DFT results

Calculations on the (0001) surface of hcp Ag (space group P63/mmc) with RPBE yield a RPBE adsorption energy of S of -0.161 eV.